Calculations on intralayer Si interstitial in free-standing monolayer 2H-MoTe2 with rev-vdW-DF2 (remark: not checked against measurements) yield a binding energy of the free neutral atom to the sheet (positive if bound) of 3.44 eV. With r2SCAN+rVV10, we obtain for atomic platinum adsorbed on a freestanding monolayer of gray arsenic (remark: the same atoms are lower as another defect; depends on the cell's size; not checked against measurements) a binding energy of the free neutral atom to the sheet (positive if bound) of 4.04 eV. Calculations on a single K atom adsorbed on a suspended 2H-WS2 monolayer with rev-vdW-DF2 (remark: depends on the cell's size; not checked against measurements) yield a binding energy of the free neutral atom to the sheet (positive if bound) of 1.36 eV. Calculations on Ti adatom on free-standing monolayer GaS with r2SCAN+rVV10 (remark: not checked against measurements) yield a binding energy of the free neutral atom to the sheet (positive if bound) of 2.70 eV. Calculations on O adsorbed on free-standing monolayer 1T-ZrS2 with rev-vdW-DF2 (remark: the same atoms are lower as another defect; not checked against measurements) yield a binding energy of the free neutral atom to the sheet (positive if bound) of 3.78 eV. Calculations on S/2H-MoS2 (adatom on a free-standing monolayer, ε_xx = ε_yy = +2%) with rev-vdW-DF2 (remark: not checked against measurements) yield a binding energy of the free neutral atom to the sheet (positive if bound) of 2.14 eV. With r2SCAN+rVV10, we obtain for intralayer H interstitial in free-standing monolayer 2H-WSe2 (remark: not checked against measurements) a binding energy of the free neutral atom to the sheet (positive if bound) of 0.95 eV. Calculations on an adatom of Bi on free-standing pentagonal monolayer PdSe2 with r2SCAN+rVV10 (remark: not checked against measurements) yield a binding energy of the free neutral atom to the sheet (positive if bound) of 1.64 eV.